Computed values

[HSE06] tetragonal RbBaPaO4 (I4mm): calculated band gap = 5.2 eV
[r²SCAN+rVV10] monoclinic KPbPSe4 (P21/m): calculated band gap = 1.9 eV
[r²SCAN+rVV10] monoclinic C13H16N4O5 (Cc): calculated band gap = 3.1 eV
[r²SCAN] CaPd5P (P4/mmm): calculated band gap = 0.0 eV
[HSE06] Fr2BaZn3F12 (R-3m): calculated band gap = 0.0 eV
[HSE06] orthorhombic Cs2PdI2Br2 (Pmm2): calculated band gap = 2.1 eV
[HSE06] Sr3Y2Ge3O12 garnet: calculated band gap = 5.0 eV
[HSE06] tetragonal RbScPb (P4/nmm): calculated band gap = 1.1 eV
[HSE06] monoclinic TiVMn2As4 (P2/m): calculated band gap = 0.0 eV
[HSE06] monoclinic C18H14ClNO3 (P21): calculated band gap = 4.4 eV
[HSE06] cubic CaBi4Cu3O12 (Im-3): calculated band gap = 0.0 eV
[HSE06] monoclinic AgPbICl2 (P21/m): calculated band gap = 2.9 eV
[r²SCAN+rVV10] rhombohedral K3In3SnBr8 (R-3m): calculated band gap = 2.8 eV
[r²SCAN+rVV10] CsSiTe3 (Cc): calculated band gap = 1.4 eV
[r²SCAN] monoclinic BaMg3Al2 (C2/m): calculated band gap = 0.0 eV
[r²SCAN+rVV10] rhombohedral Cs2Zr7CBr18 (R-3): calculated band gap = 0.2 eV